At the HSE06 ΔSCF on r²SCAN+rVV10 geometries level, an I atom (bonded to Si, and to Hf of the surface; accepting an H bond from O) of intact adsorbed SiI4 on amorphous HfO$_{2}$ bearing 6.7 OH groups per square nanometer (θ = 0.84 nm⁻²) (remark: its lab check passed, but had no case like this; one small patch, and a learned potential made the glass; at best metastable, as a reacted form is lower) shows an I 3d5/2 core ionization energy (relative to the vacuum level of the surface with no adsorbate, calibrated using one experimental peak) of 623.36 eV. According to r²SCAN ΔSCF on r²SCAN+rVV10 geometries, an I atom (bonded to H, and to 2 Mo of the surface) of intact adsorbed HI on clean Mo(110) surface (θ = 0.89 nm⁻²) (remark: its lab check passed, but had no case like this; at best metastable, as a reacted form is lower) has an I 3d5/2 BE (vs. E$_{F}$, one-point calibration to experiment) of 620.99 eV.